Computed values

## HgTi2Br4 (C2/m), neutral vacancy on the titanium sublattice (V_{Ti}), 28-atom supercell
AM05 results
remark: doubtful: a missing or small moment may come from starting with too little spin, or none
calculated gap between filled and empty levels: 0.046 eV

## Al3In4As2Sb5 (Cm)
HSEsol results
calculated gap between filled and empty levels: 0.027 eV

## Al7Ru4Sb (P1), intermediate pair configuration
GAM results
calculated gap between filled and empty levels: 0.000 eV

## Al2BAs3 (I-4m2), neutral arsenic-on-boron antisite defect (As_{B}), 30-atom supercell
PBE0 results
calculated gap between filled and empty levels: 1.019 eV

## LaPd3S4 (Pm-3n), P substituting for S, 1 in 16
HSE06 results
calculated gap between filled and empty levels: 0.000 eV

## In3AgAs2S2 (P-4m2), selenium replacing arsenic (Se_{As}), 1/8 substitution
vdW-DF-C09 results
calculated gap between filled and empty levels: 0.000 eV

## tungstia (Pm-3m), copper replacing tungsten (Cu_{W}), 25% Cu substitution
HSE06 results
remark: doubtful: a missing or small moment may come from starting with too little spin, or none
calculated gap between filled and empty levels: 0.000 eV

## BiLiF4 (I41/a), sulfur replacing fluorine (S_{F}), 1/16 substitution
DD-r2SCANH results
calculated gap between filled and empty levels: 4.134 eV
net spin moment of the cell: 1 μB
largest spin moment on one atom: 0.566 μB